CH3CH2CH3* dissociation to CH3CH2CH2* + H* on the Ti5Si3(0001) surface exposing both Si and Ti; rev-vdW-DF2 (remark: the program warned about an electronic state); length of the breaking C-H bond in the transition state 1.46 Å; rigid-slab imaginary frequency at the first-order saddle point, given as a positive number 891 cm⁻¹; total net Bader charge of the adsorbed species in the TS geometry -0.60 e; zero-point energy correction to the forward activation energy -0.14 eV
zircon (ZrSiO4), Y–La complex (Y_{Zr}–La_{Zr}), charge 0, spin 1, about C1 symmetry, nucleus: Y with 8 O at 2.20 to 2.62 Å, part of the defect, 6.04 Å from the atom with the most spin; HSE06 (remark: the defect's images may have set the spin's place; the isotropic part lacks core polarization); isotropic part of the ⁸⁹Y hyperfine tensor 4.32 MHz; A_dip(⁸⁹Y) (A∥ = A_iso + 2A_dip) -0.90 MHz
cleavage of SiH2Cl2* into SiH2Cl* + Cl* on a TaSi2(10-12) slab terminated by Si and pre-covered by 7.9 CH3 per nm², periodic surface cell of 1.53 square nanometres; harmonic transition-state theory on RPBE//rev-vdW-DF2 (remark: the layer has a lower arrangement that the search missed; the surface itself rearranges; the layer rearranges into a higher form than its reference, and a lower one may exist; the barrier may be far too high, as the top wasn't joined to the reactant; no saddle, as the path falls straight to the products; further bonds break past the saddle); log10(sr) at 300 °C, with sr the reactive sticking coefficient without blocking by the layer -36.4
clean GaAs(111)B(2×2) slab, neutral Si atom on As's site, 1.66 nm² simulation cell; RPBE//r2SCAN+rVV10 (remark: r2SCAN+rVV10 missed its lab check); energy change on moving the substituent from the fifth atomic layer to an adatom's place (negative if favourable) 0.02 eV; ΔE_seg, 5th atomic layer → outermost-layer site bearing an adatom (< 0 if favourable) -0.10 eV; ΔE_seg, 5th atomic layer → threefold outermost-layer site (< 0 if favourable) 0.51 eV; E_seg (atomic layer 5 → 3, negative if favorable) 0.02 eV
a-In–Ga–Zn–O with cation ratio In:Ga:Zn = 1:3:2, O atom (bonded to 1 In, 1 Ga and 1 Zn; 2.85 Å from the defect) at interstitial H (charge -1; as H on metal; nearest metals In at 1.8 Å, In at 2.3 Å, Ga at 2.4 Å, Ga at 2.7 Å and Ga at 3.1 Å); LAK on r2SCAN geometries (remark: such values missed their lab check; a learned potential made the glass; usually not the lowest form at this charge; includes a lasting rearrangement of the glass); C_Q (e²qQ/h) of ¹⁷O 3.75 MHz
beta-ZrF4 (100), ligand transfer F* + Al(CH3)3 → CH3* + AlF(CH3)2, which hands CH3 to a top Zr atom (originally bonded to 6 F), in-plane supercell area: 1.54 nm2; r2SCAN+rVV10 (remark: not checked against measurements); most strongly bound state energy found, relative to the isolated reactants -1.87 eV; reaction energy from the strongest-bound state located to the separated products 2.11 eV
diamond-cubic Ge in Fd-3m, Fe at an interstitial site (Fe_{i}), at the measured lattice, charge +1, spin 3/2, about C3v symmetry, nucleus: Ge with 4 Ge at 2.44 to 2.45 Å, 4.73 Å from the atom with the most spin, mean of 3 alike; HSE06 (remark: the isotropic part lacks core polarization); isotropic ⁷³Ge hyperfine constant -1.18 MHz; uniaxial part (A∥ − A_iso)/2 of the Ge-73 hyperfine tensor -0.09 MHz
In-Zn-O in the amorphous phase (In:Zn at. ratio 2:1), O atom (bonded to 3 In; 3.25 Å from the defect) at interstitial H (charge -1; as a hydroxyl; nearest metals Zn at 2.5 Å, Zn at 2.6 Å, In at 2.7 Å, In at 2.8 Å and In at 2.9 Å); r²SCAN (remark: not checked against measurements; a learned potential made the glass; metals trap two of the electrons, and in HSE06 such forms are almost never as stable as charge +1; includes a lasting rearrangement of the glass; without the cell's charged background, about 0.2 eV higher per unit of positive charge; with the core hole its sign may differ); initial-state O 1s core-level shift (CLS) from the mean O binding energy in the defect-free film -0.12 eV; initial-state ΔBE(O 1s) vs. the same atom without the defect -0.07 eV
Ga-Zn-O in the amorphous phase (Ga:Zn at. ratio 5:1), O atom (neighbours Ga at 1.82 Å (which has 4 O), Ga at 1.87 Å (4 O), Ga at 2.06 Å (5 O)), defect-free, melt-quenched sample 3; HSE06 ΔSCF on r2SCAN geometries (remark: not checked against measurements; a learned potential made the glass); ΔEB(O 1s) with respect to the pristine-film O average 0.37 eV
the product complex of the gas-phase ligand exchange Ni(acac)2 + SiH2I2 → Ni(acac)I + SiH2IOC(CH3)(CHC(CH3)(O)), triplet; acac: acetylacetonate; ωB97X-D3(BJ) (remark: a ground state's spin is unsure); S_rel (298 K, 1 bar, separated reactants as zero) -188.5 J/(mol K)
cubic CdSe in F-43m, tensile axis ∥ [110], all other σij = 0; PBEsol (remark: not checked against measurements); nominal tensile strain at the stress maximum 20 %
ZB GaAs, S–O complex (S_{As}–O_{As}), Q = +1, S = 1/2, point group ~Cs; PBEsol on HSE06 geometries (remark: this charge is never the stable one); net spin magnetization summed over all As sites 0.33 electrons; net spin magnetization summed over all Ga sites 0.54 electrons; net spin magnetization summed over all O sites 0.08 electrons; net spin magnetization summed over all S sites 0.06 electrons